Calculated properties

At the HSE06 + spin-orbit coupling level, In0.4375Ga0.5625P/In0.625Al0.375P on GaAs(110) shows a conduction band lineup (second layer measured from the first layer) of 0.036 eV, a valence band lineup (first layer measured from the second layer) of 0.101 eV, a computed band gap Eg of the first layer of 1.942 eV and a computed band gap Eg of the second layer of 2.078 eV.

At the HSE06 + spin-orbit coupling level, In0.5Al0.5Sb/In0.5625Al0.375Ga0.0625Sb on In0.5Al0.5Sb(001) shows a conduction band lineup (second layer measured from the first layer) of -0.166 eV, a valence band lineup (first layer measured from the second layer) of -0.076 eV, a computed band gap Eg of the first layer of 1.007 eV and a computed band gap Eg of the second layer of 0.766 eV.

According to HSE06 + spin-orbit coupling, the Ga0.6875Al0.3125P/Ga0.875Al0.125P heterojunction, strained to Ga0.875Al0.125P (110) has a conduction band lineup (second layer measured from the first layer) of 0.123 eV, a valence band lineup (first layer measured from the second layer) of -0.107 eV, a computed band gap Eg of the first layer of 2.219 eV and a computed band gap Eg of the second layer of 2.235 eV.

According to HSE06 + spin-orbit coupling, the In0.75Al0.25As0.375P0.625/Al0.125In0.875P heterojunction, strained to InP (001) has a conduction band lineup (second layer measured from the first layer) of 0.012 eV, a valence band lineup (first layer measured from the second layer) of 0.119 eV, a computed band gap Eg of the first layer of 1.443 eV and a computed band gap Eg of the second layer of 1.573 eV.

At the HSE06 + spin-orbit coupling level, the Hg0.5625Mg0.4375Se0.1875Te0.8125/CdTe heterojunction, strained to CdTe (110) shows a conduction band lineup (second layer measured from the first layer) of 0.493 eV, a valence band lineup (first layer measured from the second layer) of -0.045 eV, a computed band gap Eg of the first layer of 0.818 eV and a computed band gap Eg of the second layer of 1.266 eV.

According to a dielectric-dependent hybrid + spin-orbit coupling, the Sr0.5Pb0.5Sn0.25Ge0.75O3/SrGe0.75Hf0.25O3 heterojunction, strained to SrGe0.75Hf0.25O3 (001) (remark: this method failed a lab check: barrier for electrons) has a conduction band lineup (second layer measured from the first layer) of 1.945 eV.

At the HSE06 + spin-orbit coupling level, the Ga0.6875In0.3125Sb/Al0.8125In0.1875Sb heterojunction, strained to Al0.8125In0.1875Sb (001) shows a conduction band lineup (second layer measured from the first layer) of 0.806 eV, a valence band lineup (first layer measured from the second layer) of 0.390 eV, a computed band gap Eg of the first layer of 0.286 eV and a computed band gap Eg of the second layer of 1.482 eV.

At the a dielectric-dependent hybrid + spin-orbit coupling level, LaSc0.75In0.25O3/SrZr0.25Hf0.75O3 on LaSc0.75In0.25O3(001) (remark: this method failed a lab check: barrier for electrons) shows a conduction band lineup (second layer measured from the first layer) of -0.679 eV.